Simulation summary

r²SCAN+rVV10 gives theta-Fe4Al13 a ΔHf of -0.21 eV/atom.